## tetragonal SnSi5 (space group I-4m2), external pressure of 1.5 GPa
DFT-PBEsol results
volume: 22 Å³/atom

## rhombohedral RuTi2Hf2 (space group R-3m)
r²SCAN+rVV10 results
volume: 18 Å³/atom

## cubic IrCr3N (space group Pm-3m)
DFT (r2SCAN) results
DOS within ~0.4 eV of E_F: 1.158 states/eV per atom

## TaSe2H (space group R3m)
SCAN+rVV10 results
conduction-band effective mass: 0.56 m_0